DFT results

PBE0-D3(BJ)//ωB97X-D3(BJ) run on gas-phase reaction e + MoOCl₃ → MoOCl₂ + Cl⁺ + 2e (remark: not checked against measurements) finished: thermodynamic energy threshold E_thr at 0 K = 16.31 eV